Simulation summary

MgMnV(BO<sub>3</sub>)<sub>2</sub> in P2/m, No. 10 by r²SCAN -> heat of formation -2.50 eV atom⁻¹
Mn<sub>2</sub>TiGe in Fm-3m, No. 225 by r²SCAN -> density 6.83 g/cm^3, energy relative to the most stable decomposition products 160 meV per atom, E<sub>coh</sub> 4.03 eV atom⁻¹, N(E<sub>F</sub>) 0.56 per eV per atom
TaMoN in P4/nmm, No. 129 by r²SCAN -> net spin moment 0.00 μ_B/atom
In<sub>15</sub>AlO<sub>24</sub> in Ccce, No. 68, temperature: 300 by Boltzmann equation in PET-MAD, on a structure that the potential relaxed and DFT didn't -> mean LTC at 300 K (phonon Boltzmann equation, machine-learned force field) 4.76 W m-1 K-1, maximum directional lattice thermal conductivity κ<sub>lat</sub> at T = 300 K (BTE with MLIP force constants) 5.01 W m-1 K-1, lattice thermal conductivity along the least conductive direction at 300 K (BTE, machine-learned potential) 4.45 W m-1 K-1, κ<sub>L</sub> anisotropy (max/min) at 300 K from the phonon BTE with an ML potential 1.13, isotopically pure mean κ<sub>L</sub> at 300 K (MLIP, BTE) 4.76 W m-1 K-1, mean ratio of phonon linewidth to phonon frequency at 300 K from the Boltzmann equation with MLIP force constants 2.46 %